LaRu2As2 (I4/mmm) | optB88-vdW | average volume per atom 20 Å³/atom
orthorhombic NaCdSb (No. 62), -0.8% biaxial strain parallel to (001) | MACE-MPA-0 (machine-learned potential) | strain-induced change in total energy 0.519 meV/atom | average in-plane normal stress (+ tensile, − compressive) -0.384 GPa